| Crystal | Space group | Functional | net spin moment [μ_B/atom] |
|---|---|---|---|
| LaAuSb2 | P4/nmm | r2SCAN+rVV10 | 0.00 |
| trigonal CaMg2As2 | P-3m1 | DFT (r2SCAN) | 0.00 |
| orthorhombic HgCd2Te2Se | Cmc2_1 | r2SCAN+rVV10 | 0.00 |
| Cu2BeI4 | I-42m | r2SCAN+rVV10 | 0.00 |
| monoclinic Li4Ni3Ti3Sb2O16 | C2/m | r2SCAN+U | 0.00 |
| orthorhombic V4AlSn | Cmmm | DFT (r2SCAN) | 0.00 |
| triclinic As2Cl4 | P-1 | rev-vdW-DF2 | 0.00 |
| orthorhombic CdAsP | I2_12_12_1 | r2SCANh | 0.00 |